Calculated properties

formula, space group, case, theory, relative change in the (0001) interplanar spacing [%]
hexagonal La2O2S, P-3m1, +0.8% biaxial strain in the (0001) plane, r2SCAN, -0.689
trigonal SrMg2Sb2, #164, biaxially strained by -2% in the (0001) plane, PBEsol, 1.333